Computed values

Within DFT-PBE, an Al-on-Si substitution (AlSi) (site 4 of 4) in TiTaSi4 [C2, monoclinic] (1 out of 20) is found to have a unit-cell edge length a of 3.566 Å, a lattice constant b of 13.73 Å, a lattice constant c of 3.605 Å, a doped-site bond distance d_avg, averaged over the 8 nearest neighbours of 2.640 Å and a ΔV_atom/V_atom of 0.213 %.

A neutral vacant Ti site (VTi) in TiTaC2 [R-3m, rhombohedral] (28 atoms/cell) was studied in DFT-PBEsol, where its average displacement of first-nearest-neighbor atoms away from the defect site equals 0.062 Å and its max. displacement of host atoms equals 0.079 Å.